Calculated properties

monoclinic HfO2 in P21/c, Sr on Hf's site next to a vacancy of O, on the O site with 3 Hf neighbours at a mean 2.08 Å, net spin 1 μB at charge -1 and 0 μB at charge -2
functional: r2SCAN
remark: such energies were too low in their lab check
vertical optical transition energy for electron ionization at q = -2: 1.32 eV